Calculated properties

orthorhombic RuCo$_{2}$Mn$_{3}$Ge$_{6}$ (Cmmm, orthorhombic) | PET-OMat-S (machine-learned potential) (remark: without LO-TO splitting) | ω$_{max}$(Γ): 354 cm-1
TaMo (Pm-3m) | PBEsol | volume: 16.3 Å3/atom
tetragonal Ge$_{2}$SiN$_{4}$ (I$\bar{4}$2d, tetragonal), +1% isotropic strain within the (001) plane | MACE-MPA-0 (machine-learned potential) | ΔE vs. the undeformed cell: 1.970 meV/atom | mean in-plane stress (negative in compression): 2.914 GPa
Ti2CN (Cm) | PBEsol | ΔE$_{f}$: -1.48 eV/atom